We ran vdW-DF2 on the MeCpPtMe3 + clean Ru(0001) adsorption system (coverage 0.99 per nm², intact) (remark: partly dissociated, with a bond stretched by over 18%; at best metastable, as a reacted form is lower in r2SCAN+rVV10) and found that its shortest bond from adsorbate Pt to surface Ru is 2.72 Å.